InGa₂AlO₆ (space group R3), +3% biaxial strain parallel to (0001), zero out-of-plane strain | PBE | calculated smallest direct gap 1.977 eV
TeSiO₄ (space group Cmmm) | PBEsol (remark: doubtful) | calculated smallest direct gap 0.837 eV
Tl6SiGeF14 (space group Cmmm), at 3 GPa | PBE | calculated smallest direct gap 3.470 eV
In₂SeS (space group P6̄m2), biaxially strained by +2% in the (0001) plane | HSE06 | calculated smallest direct gap 0.971 eV